At the HSE06 on r2SCAN geometries level, an H atom (neighbours Zn at 1.57 Å (which has 3 O); nearest O at 2.65 and 2.70 Å) with the most spin in its sphere at interstitial H (charge 0; as H on metal; nearest metals Zn at 1.6 Å, Ga at 3.5 Å, Ga at 4.1 Å, Ga at 4.2 Å and In at 4.4 Å) in amorphous InGaZnO4 of low density (4.75 g/cm³) (remark: a learned potential made the glass; this form is never the stable one in HSE06) shows a net s spin on the atom (in its PAW sphere) of 0.211 electrons.